Bismuth replacing germanium in tetragonal germanium disulfide in P4₂/nmc (1 in 8) was studied in DD-PBE0, where its theoretical largest gap near EF equals 1.186 eV and its theoretical energy separation between the highest filled and lowest empty states equals 0.000 eV. In experiments on undoped GeS2 (phase not stated), the band gap is 3.4 eV.

Within optPBE-vdW, cadmium replacing silver in chalcopyrite silver aluminum sulfide (1 in 8) is found to have a theoretical largest gap near EF of 1.746 eV and a theoretical energy separation between the highest filled and lowest empty states of 0.000 eV. Experiment gives undoped AgAlS2 (chalcopyrite, I-42d) a band gap of 3.13 eV.

I substituting for At in CaHOAt in C2/m (1 in 8) was studied in DD-RSH-CAM, where its theoretical largest gap near EF equals 4.541 eV and its theoretical energy separation between the highest filled and lowest empty states equals 4.541 eV.

Al substituting for Si in Mg2SnSiN4 in I-42m (1 in 5) was studied in TASK, where its theoretical largest gap near EF equals 2.531 eV and its theoretical energy separation between the highest filled and lowest empty states equals 0.000 eV.

monoclinic Cd₂HgSe₃ in P2₁ was studied in hybrid DFT (HSE06), where its theoretical largest gap near EF equals 0.953 eV and its theoretical energy separation between the highest filled and lowest empty states equals 0.953 eV.

trigonal In₇GaTe₂Se₆ in P3m1 was studied in DD-RSH-CAM, where its theoretical largest gap near EF equals 1.235 eV and its theoretical energy separation between the highest filled and lowest empty states equals 1.235 eV.

Within DSH, sulfur replacing oxygen (site 1 of 4) in monoclinic aluminum niobate in C2/m (1 in 32) is found to have a theoretical largest gap near EF of 5.289 eV and a theoretical energy separation between the highest filled and lowest empty states of 5.289 eV.

Within hybrid DFT (HSE06), neutral interstitial potassium in trigonal KAgSiF₆ in P312 (27-atom cell) is found to have a theoretical largest gap near EF of 4.042 eV and a theoretical energy separation between the highest filled and lowest empty states of 0.000 eV.

Aluminum replacing lead (site 3 of 5) in orthorhombic Pb₅CdSe₃Te₃ in Pmm2 (1 in 10) was studied in hybrid DFT (HSE06), where its theoretical largest gap near EF equals 0.671 eV and its theoretical energy separation between the highest filled and lowest empty states equals 0.000 eV.

Aluminum replacing boron in rhombohedral SrB₂PtO₆ in R3̄ (1 in 8) was studied in GW (G₀W₀@PBE), where its theoretical largest gap near EF equals 3.841 eV and its theoretical energy separation between the highest filled and lowest empty states equals 3.841 eV.

Within DD-PBE0, germanium replacing tin in orthorhombic TlSn₂Br₅ in Fmmm (1 in 8) (remark: doubtful: the cells may differ in a second way, such as a distortion that only some of them made, so their differences needn't come from the stated change) is found to have a theoretical largest gap near EF of 3.633 eV and a theoretical energy separation between the highest filled and lowest empty states of 3.633 eV.

Within hybrid DFT (HSE06), InAl7N8 in Pm is found to have a theoretical largest gap near EF of 4.001 eV and a theoretical energy separation between the highest filled and lowest empty states of 4.001 eV.

Within DFT (r2SCAN), antimony replacing selenium (site 2 of 7) in monoclinic GeGa₄Se₇ in Pc (1 in 28) is found to have a theoretical largest gap near EF of 1.195 eV and a theoretical energy separation between the highest filled and lowest empty states of 0.489 eV.

Within DD-RSH-CAM, rhombohedral Cs₂RbK₂CuSb₂ in R3̄m is found to have a theoretical largest gap near EF of 1.837 eV and a theoretical energy separation between the highest filled and lowest empty states of 1.837 eV.

Within mBEEF, I substituting for At in BiSAt in P21/m (1 in 8) is found to have a theoretical largest gap near EF of 1.607 eV and a theoretical energy separation between the highest filled and lowest empty states of 1.607 eV.

Zn substituting for C (2-fold site) in Mg2C3 in Pnnm (1 in 24) was studied in hybrid DFT (HSE06), where its theoretical largest gap near EF equals 1.406 eV, its theoretical energy separation between the highest filled and lowest empty states equals 0.403 eV, its total spin moment ms of the cell equals 2 μB and its maximum site-projected spin moment equals 0.203 μB.